First-principles data

Compound & Case & Functional & Remark & Change in s-orbital occupation in the atomic sphere relative to the same atom in the defect-free structure \\
\hline
amorphous InGaZnO4 of low density (4.75 g/cm³) & In atom (with a share of the trapped electrons; neighbours O at 2.12 and 2.19 Å; nearest metal In at 3.39 Å; 3.6 Å from the defect) at interstitial H (charge -1; as a hydroxyl; nearest metals Zn at 2.5 Å, In at 2.7 Å, In at 2.7 Å, Ga at 2.9 Å and Ga at 3.6 Å) & DFT (r2SCAN) & a learned potential made the glass; it may ionize in a larger cell; metals trap two of the electrons, and in HSE06 such forms are almost never as stable as charge +1 & 0.34 \\